Calculated properties

orthorhombic La2NiO4 (space group Cmce), (110) surface plane, outermost layer a half layer of Ni, subsurface La, from the bulk band edges
functional: hybrid DFT (HSE06)
EA: 0.25 eV

chalcostibite-type copper antimony diselenide, (001) surface plane, outermost layer CuSe, subsurface Se, from the bulk band edges
functional: r2SCAN+rVV10
EA: 4.77 eV
experiment: CuSbSe2 (Pnma): electron affinity = 3.84 eV (hydrazine solution-processed film, from valence band edge plus gap)

barite-type barium beryllium fluoride, (001) surface plane, outermost layer F, subsurface F and Ba, from the bulk band edges
functional: DFT (r2SCAN)
EA: 0.17 eV

monoclinic cesium fluorosulfonate (CsSO3F) (space group P21/c), (100) surface plane, outermost layer F, subsurface O, from the bulk band edges
functional: hybrid DFT (HSE06)
EA: 0.73 eV